Q: What does rev-vdW-DF2 on r2SCAN+rVV10 geometries give for one Cl2 molecule in densified amorphous SiO2 (remark: not checked against measurements; the glass is a bond-switching model; for the intact gas, which may also react with the glass; in some cells a lower path may be missing)?
A: The median permeation activation energy EP (5 cells, maximum along the most favorable pathway through the glass, measured from the free gas) is 3.35 eV and the median diffusion barrier over 5 cells (highest point on the lowest-barrier path through the glass, relative to the lowest-energy site) is 2.88 eV.

Task: estimate the r²SCAN result for F_i in a-InGaZnO4 (charge -1, as a fluoride ion, with F bonded to Zn at 2.03 Å, Zn at 2.06 Å, In at 2.23 Å) (remark: a learned potential made the glass).
Answer: highest local vibrational mode frequency of the defect (harmonic, frozen host) 390 cm-1 and q_Bader of that F -0.79 e

Task: estimate the transition-state theory on r2SCAN+rVV10 result for the reaction O-H* + APTES → O-Si(OEt)2(C3H8N)* + EtOH (APTES = (3-aminopropyl)triethoxysilane) on amorphous HfO2 with 6.7 OH per nm² (1.19 nm² cell, gas at 10 Pa) (remark: this method missed its lab check on sticking probabilities; one patch of a glass that a learned potential made; with estimated vibrations).
Answer: activation energy for reaction out of the adsorbed state from the Arrhenius equation at 250 °C 0.88 eV, log₁₀ of the Arrhenius prefactor for the surface reaction starting from the adsorbed state, in s⁻¹, at 250 °C 11.7, log10 of the surface reaction rate constant relative to the adsorbed state, k in s⁻¹, T = 250 °C 3.3, log10 of the rate constant of the reverse reaction in s⁻¹ at 250 °C 1.7 and log10 of the reaction probability per impingement at T = 250 °C 0.0

Q: What does r2SCAN+rVV10 give for the reaction Si2H6(g) → Si2H5* + H* (dissociative adsorption) at two neighbouring rebonded atoms at a step's foot (bare Si and bare Si) on clean, stepped (001) surface of silicon (2×1, SB steps, rebonded edge) (surface supercell of 4.73 nm²) (remark: the steps were kept buckled, though a level form with spins is lower in some methods)?
A: The d(Si–Si) at the TS (bond formed) is 3.08 Å, the R(H-Si) in the transition-state geometry, new bond is 1.75 Å, the R(Si-H) in the transition-state geometry, bond broken is 1.67 Å and the lower bound on the imaginary vibrational wavenumber of the transition state is 87 cm-1.

Q: What does PBEsol give for rutile-type TiO2 with 1 Zr substituted for Ti per 8 formula units ((110) film clamped to the lattice of RuO2, space group P1, the ideal rutile cell's axes a ≤ b, single domain at 0 K and fixed strain) (remark: the same calculation in r2SCAN+rVV10 missed its lab check; functionals give different space groups; for one orientation of the dopants; seems to include a switch that may be irreversible; the cell is polar, so this may be a frozen ferroelectric's response; undoped rutile TiO2 comes out much too soft)?
A: The cross-plane relative permittivity εr from the D–E chord between ±1 MV/cm is 366, the induced OOP polarization at 1 MV/cm (dielectrically stiffer sense) is 30.66 μC cm⁻² and the out-of-plane energy storage density at 1 MV/cm (stiffer polarity) is 14.54 J/cm³.

Q: What does r2SCAN ΔSCF on r2SCAN+rVV10 geometries give for a surface Ru atom (bonded to O and 9 Ru, and to F of the adsorbate; 1.1 Å below the adsorbate-free surface's top heavy atom) beside reacted SF6 (split into F3S (with no bond to the surface) and 3 × F (on Ru)) on Ru(0001) slab with an ordered (2×2) overlayer of O adatoms in threefold hcp positions (¼ monolayer) (0.99 nm⁻² coverage) (remark: its lab check passed, but had no case like this; other products may be lower)?
A: The Ru 3d5/2 core-level binding energy (CLBE, Fermi-level reference, aligned to one measured peak) is 280.20 eV, the Ru 3d5/2 core-level shift with respect to the substrate line is 0.21 eV, the initial-state contribution to the Ru 3d5/2 core-level shift relative to the substrate peak is 0.31 eV and the final-state term of ΔEB(Ru 3d5/2) relative to the substrate peak is -0.10 eV.

Q: What does transition-state theory on r2SCAN+rVV10 give for MoO2Cl2 adsorbed on a full inhibitor layer of (dimethylamino)trimethylsilane (bound by SiMe3(NMe2) + H* → SiC3H9* + C2H7N; 2.7 per nm²), less one molecule per cell, on amorphous Al2O3 film surface with an areal OH density of 7.2/nm² (supercell area of 1.11 nm²) (remark: not checked against measurements; one patch of a glass that a learned potential made; the slab has a lower form; with estimated vibrations)?
A: The Arrhenius desorption activation energy of the intact molecule at 400 °C is 1.44 eV, the log10(ν_des / s⁻¹) for desorption of the intact molecule at 400 °C is 17.3, the log10 of the molecular desorption rate constant in s⁻¹ at 250 °C is 3.5, the log10 of the molecular desorption rate constant in s⁻¹ at 400 °C is 6.6 and the log10 of the molecular desorption rate constant in s⁻¹ at 550 °C is 8.5.

Task: estimate the rev-vdW-DF2 result for Al(CH3CH(CH2)CH3)Cl adsorbed on Al/Sc-terminated Al3Sc(111) (remark: this method missed its lab check).
Answer: formation energy taking Al(s), CH4(g), HCl(g) and H2(g) as the reference states 0.01 eV

Task: estimate the one-shot HSE06 on r2SCAN+rVV10 orbitals and geometries result for a free-standing (110) slab of polar orthorhombic (Pca21) ZrO2 with 8 cation layers (polar axis along c, each face with 1 extra O in peroxide form per 37 Å² surface cell) (remark: not checked against measurements; the k-mesh can miss a band edge).
Answer: E_vac − E_VBM averaged over both surfaces 7.00 eV, electron affinity averaged over both surfaces 2.01 eV and calculated E_gap (counting any surface states) 4.99 eV

Task: estimate the rev-vdW-DF2 result for atomic F adlayer on Ni/Si-terminated NiSi(111) (A = 1.16 nm²).
Answer: work function of the adsorbate-covered surface at 7.8 per nm² 6.53 eV, mean Bader charge per adsorbate at 7.8 per nm² -0.84 e, work function of the adsorbate-covered surface at 10.4 per nm² 7.16 eV and mean Bader charge per adsorbate at 10.4 per nm² -0.83 e

Task: estimate the harmonic transition-state theory on rev-vdW-DF2 result for the reaction Ta(HN(CH3)2)(N(CH3)2)3(NH)* → Ta(N(CH3)2)3(NH)* + HN(CH3)2* on N-terminated ε-TaN(10-11) (remark: this method missed its lab check on barriers).
Answer: log₁₀ of the forward rate constant kf (s⁻¹) at 200 °C 9.4, log₁₀ of the forward rate constant kf (s⁻¹) at 300 °C 10.0, log₁₀ of the forward rate constant kf (s⁻¹) at 400 °C 10.5 and lg(k_rev/s⁻¹) at 300 °C, site-normalised, unit coverages -11.0